DFT results

## beta-Si3N4 (P63/m), Na on Si's site
G0W0@r2SCAN + r2SCAN relaxation energies results
remark: an unsure finite-size correction; the host's gap may be too narrow; not converged with the cell's size; not checked against measurements
(−2/−3) defect level above the top of the valence band: 2.67 eV

## 3C-silicon carbide, indium incorporated on the carbon sublattice
HSE06 results
remark: a charge may not be stable; not checked against measurements
(+4/+3) defect level above the top of the valence band: 0.12 eV
(+4/+3) defect level below the bottom of the conduction band: 2.11 eV

## substitutional point defect Si_N in an unsupported h-BN monolayer
r2SCAN+rVV10 results
remark: such values missed their lab check
(+1/0) defect level above the top of the valence band: -0.23 eV
defect level ε(+1/0) with respect to the vacuum level: -6.27 eV
(0/−1) defect level above the top of the valence band: 2.70 eV
defect level ε(0/-1) with respect to the vacuum level: -3.35 eV

## diamond cubic silicon, substitutional manganese impurity, lowest-energy structure taken separately for each charge
DD-r2SCAN results
(+1/0) defect level above the top of the valence band: 0.29 eV
pressure derivative of the (+1/0) level position above the valence-band maximum: -3 meV/GPa
pressure coefficient of the (+1/0) transition level relative to the conduction band, as depth below the CBM: -14 meV/GPa
lab value: Si (Fd-3m): defect level above the valence band = 0.34 eV (for Mn, donor, substitutional)

## free-standing 2H-MoSe2 monolayer with an adsorbed Na atom
r2SCAN+rVV10 results
remark: depends on the cell's size; a carrier spreads over the cell; such values missed their lab check
(+1/0) defect level above the top of the valence band: 1.21 eV
(+1/0) defect level below the bottom of the conduction band: 0.36 eV
defect level ε(+1/0) with respect to the vacuum level: -4.37 eV

## 2H-tungsten disulfide, nickel incorporated on the tungsten sublattice
DD-RSH-CAM results
remark: less sure for a partly filled d or f shell; a lower state may be missing; this method missed its lab check
(0/−1) defect level above the top of the valence band: 0.44 eV
(0/−1) defect level below the bottom of the conduction band: 1.18 eV
(−1/−2) defect level above the top of the valence band: 1.19 eV
(−1/−2) defect level below the bottom of the conduction band: 0.43 eV

## Cl_S in free-standing monolayer GaS
rev-vdW-DF2 results
remark: such values missed their lab check
(+1/0) defect level above the top of the valence band: 1.68 eV
(+1/0) defect level below the bottom of the conduction band: 0.75 eV
defect level ε(+1/0) with respect to the vacuum level: -4.77 eV
(0/−1) defect level above the top of the valence band: 1.74 eV
(0/−1) defect level below the bottom of the conduction band: 0.69 eV
defect level ε(0/-1) with respect to the vacuum level: -4.70 eV

## zinc-blende BP (F-43m), interstitial Cr
G0W0@r2SCAN + r2SCAN relaxation energies results
remark: a lower state may be missing; less sure for a partly filled d or f shell; not converged with the cell's size; not checked against measurements
(+1/0) defect level above the top of the valence band: 0.83 eV